Calculated properties

compound  symmetry  functional  result
monoclinic Pd₃PtGe₂Si₂  Pm, No. 6  DFT (r2SCAN)  average DOS within approximately ±0.2 eV of the Fermi level 0.232 states/eV per atom
tetragonal Mn-Pd-Ni compound MnPdNi₆  P4/mmm, No. 123  DFT (LDA)  net spin moment 0.81 μB per atom